Computed values

According to r²SCAN, Li2ScH4 in R-3m, rhombohedral has a D_calc of 1.61 g/cm^3, an E_hull (compound itself excluded from the hull) of 81 meV per atom and a Fermi-level density of states of 0.17 per eV per atom.
According to r2SCAN+rVV10, rock-salt AgBr in Fm-3m has a D_calc of 6.61 g/cm^3, an E_hull (compound itself excluded from the hull) of -53 meV per atom and a cohesive energy (E_coh) of 2.76 eV atom⁻¹. As measured, it has a density of 6.47 g/cm³ (face centered cubic) and a cohesive energy of 496.8 kJ/mol (298 K).
According to r2SCAN+rVV10, La3BeCl3 in Pm-3m, cubic has an E_form of -1.66 eV atom⁻¹.
At the linear response in PBEsol level, Heusler Ru2TiGa in Fm-3m shows a dimensionless e-ph coupling constant of 0.47.
At the r2SCAN+rVV10 level, ZnIn2ZrS5 in P3m1, trigonal shows a m_e* of 0.99 m_0.
At the r²SCAN level, PdPt2In6 in P-3m1, trigonal shows an E_form of -0.56 eV atom⁻¹.
According to r²SCAN, ZrOs in Pm-3m, cubic has a phonon-limited resistivity at 300 K along the most conductive direction (r2SCAN) of 4.07 uOhm cm, a ratio of the largest to the smallest principal resistivity calculated with r2SCAN of 1, a r2SCAN electron-phonon resistivity at 77 K in the Ziman approximation of 0.54 uOhm cm, a temperature coefficient of the phonon-limited resistivity at 300 K in r2SCAN of 0.37 % per K, a Drude momentum relaxation time at T = 300 K calculated with r²SCAN of 51.6 fs and a ħω_p (r²SCAN) of 4.82 eV.
At the optB86b-vdW level, HgPtO in R3m shows a D_calc of 15.36 g/cm^3, an E_hull (compound itself excluded from the hull) of 542 meV per atom and a Fermi-level density of states of 0.55 per eV per atom.
According to r²SCAN, Dy2Pd3Ga5 in Ibam, orthorhombic (remark: 4f moments left out) has a net magnetization of 0.00 μ_B/atom.
At the r2SCAN+rVV10 level, Si2O3F2 in P213 shows a net magnetization of 0.00 μ_B/atom.
At the r2SCAN+rVV10 level, LuS3 in Cmcm, orthorhombic shows a spectral width of the hyperbolic region of 2.68 eV, a b* component in CIE L*a*b* color space of 8, a minimum principal-axis plasma energy ħω_p,min of 0.40 eV and a −ε_1/ε_2 at 633 nm of 3.61.
According to r²SCAN, Mn3AgAu in P4/nmm, tetragonal has a net magnetization of 0.00 μ_B/atom.
According to r2SCAN+rVV10, for the best-conducting or the mean polarisation, Re2Cu8Al5 in I4/mmm, tetragonal (wavelength: 633, thickness: 10) has a lowest plasmon energy ħω_p (highest-conductivity or averaged polarization) of 19.15 eV.
According to r2SCAN+rVV10, Rb2MgSiSe4 in Fddd, orthorhombic has a net magnetization of 0.00 μ_B/atom.
At the HSE06 level, LiSc(SO4)2 in P-4, tetragonal shows a calculated direct band gap of 6.58 eV.
At the HSE06 level, Tl3(HSeO3)(SeO4)·2H2O in P1 shows a calculated electronic band gap of 4.40 eV.
At the r2SCAN+D4 level, chalcopyrite silver aluminum disulfide shows a D_calc of 3.94 g/cm^3 and an E_hull (compound itself excluded from the hull) of -67 meV per atom. Measurements on it find a density of 3.94 g/cm³ (chalcopyrite).
According to r²SCAN, ZrVGe in I4/mmm, tetragonal has an E_form of -0.74 eV atom⁻¹.
According to r2SCAN+rVV10, triclinic MoO3·H2O has a D_calc of 3.54 g/cm^3, an E_hull (compound itself excluded from the hull) of 23 meV per atom and a cohesive energy (E_coh) of 4.79 eV atom⁻¹. Experiment gives it a density of 3.4 g/cm³ (triclinic).
According to r²SCAN, hafnium zirconate in I41/a, tetragonal has an electronic dielectric constant of 4.90, a frequency of the softest optical mode at the Brillouin-zone center of 74 1/cm, a highest zone-centre vibrational frequency including the LO shift of 735 1/cm and a mean infrared-active phonon frequency of 86 1/cm.
At the r2SCAN+D4 level, TaIrGe in F-43m, cubic shows a net magnetization of 0.00 μ_B/atom.
According to r²SCAN, LiSn3 in R-3m, rhombohedral has a net magnetization of 0.00 μ_B/atom.
According to r²SCAN, LiLuIn2 in Fm-3m, cubic has a mean atomic volume of 22.6 Å3/atom.
At the r²SCAN level, HoCoIn5 in P4/mmm, tetragonal shows a D_calc of 8.68 g/cm^3, an E_hull (compound itself excluded from the hull) of 0 meV per atom and a Fermi-level density of states of 0.33 per eV per atom.